Calculated properties

atomic O adsorbed on α-cristobalite SiO2(101) with 4.9 Si-CH3 per nm² (surface coverage 0.61 /nm²) was studied in RPBE-D3//r²SCAN+rVV10 (remark: not checked against measurements; at best metastable, as a reacted form is lower in r2SCAN+rVV10), where its adsorption energy E_ads (negative = exothermic) equals -0.14 eV and its energy of adsorption from half an isolated O₂ molecule equals 2.75 eV. MeOH adsorbed on Si(100)-(2×1), with one Cl on each dimer atom (molecular adsorption, coverage 0.85 nm⁻²) was studied in RPA@PBEsol//r²SCAN+rVV10 (remark: not checked against measurements), where its adsorption energy E_ads (negative = exothermic) equals -0.16 eV. Within r²SCAN+rVV10, H₂O/C54-TiSi₂(001), clean surface (molecular adsorption, coverage 0.64 nm⁻²) (remark: not checked against measurements; the thin slab distorts; the surface is metastable, as it has a lower form) is found to have an adsorption energy E_ads (negative = exothermic) of -1.03 eV. Within RPBE//rev-vdW-DF2, cyclo[CH(SiCl₃)CHCHCHCH]* on Si-terminated PtSi(011) (lattice axes b < a < c) (remark: the same calculation in rev-vdW-DF2 missed its lab check) is found to have an E_ads (negative if bound) of -0.94 eV and a formation energy w.r.t. HCl(g) + SiH₄(g) + CH₄(g) + H₂(g) of 3.58 eV.